The reaction [C4H9N]H* + HfCl4 → [C4H9N]HfCl3* + HCl at a full inhibitor layer of butylamine (bound by BuNH2 → C4H10N* + ½ H2; 2.5 per nm²) on bare Ru(0001) slab (1.57 nm² cell, gas at 10 Pa) was studied in transition-state theory on r²SCAN+rVV10 (remark: not checked against measurements; from a constrained structure, not a true saddle; the products lie above the transition state; the separated products may be too high; with estimated vibrations), where its log10 of the net rate per site in s⁻¹ at 150 °C, ignoring competing reactions equals -13.5, its log10 of the net rate per site in s⁻¹ at 250 °C, ignoring competing reactions equals -10.6 and its log10 of the net rate per site in s⁻¹ at 350 °C, ignoring competing reactions equals -8.6.
Cl substituting for Al at the (211) twin boundary in θ-CuAl2 (1.36 solute atoms per nm²) was studied in LAK + Landauer transport (remark: the same calculation in r2SCAN missed its lab check on pure metals' clean boundaries; may include another fault beside the boundary; may not be converged), where its solute-induced increase in specific grain boundary resistance equals 0.076 fΩ m², its AR equals 1.02 fΩ m², its mean electron reflectivity equals 48.8 % and its Landauer–Büttiker conductance per unit area equals 0.4770 ×10¹⁵ S/m².